Computed values

r2SCAN molecular dynamics gives a PKA on the S sublattice of WS2 (2H polytype, 3 W bonds, 150-atom cell, 0 K, lattice relaxed with r2SCAN+rVV10, recoil direction [0.8 -1 0.2 -0.14], 60° from a bond, straight path passing 1.4 Å from the S atom 2.8 Å ahead) (remark: not checked against measurements) a displacement threshold Td for residual damage of any type of 13.7 eV and a displacement threshold energy Ed for creating a Frenkel pair of any atom of 13.7 eV.
DFT (r2SCAN) gives F at an O vacancy near the interface of a Hf0.5Zr0.5O2/SiO2 stack on Si(001) (0.1 Å into the amorphous SiO2 from interface 2, the first interface of SiO2 with Hf0.5Zr0.5O2) (remark: one site in one model; not checked against measurements) a passivation reaction energy referenced to molecular F2 (EF at Si mid-gap, negative = exothermic) of -5.99 eV and a ΔE_pass (from HF, 1/2 H2 released, EF at Si midgap, negative if exothermic) of -3.17 eV.
DFT (r2SCAN) predicts that a Ga atom (bonded to 4 O; 3.65 Å from the defect) at an O vacancy (charge 0; the missing O was bonded to 2 In, 1 Ga and 1 Zn; nearest metals In at 1.7 Å, Ga at 1.8 Å, Zn at 2.2 Å, In at 2.4 Å and In at 3.4 Å) in a-InGaZnO (In:Ga:Zn = 3:2:1) (remark: not checked against measurements; a learned potential made the glass; with the core hole its sign may differ) has an initial-state Ga 1s core-level binding energy shift relative to the Ga average in the defect-free film of 0.27 eV and an initial-state Ga 1s core-level binding energy shift relative to the same atom in the defect-free structure of 0.21 eV.
DFT (PBEsol) predicts that Ta60Al15C25 in amorphous form (melt-and-quench method) (remark: a learned potential made the glass) has a minimum Al–Al pair distance r_min of 2.46 Å, a d_min(Al–C) of 1.98 Å, a d_min(Al–Ta) of 2.50 Å, a minimum C–C pair distance r_min of 2.55 Å, a d_min(C–Ta) of 1.97 Å and a minimum Ta–Ta pair distance r_min of 2.59 Å.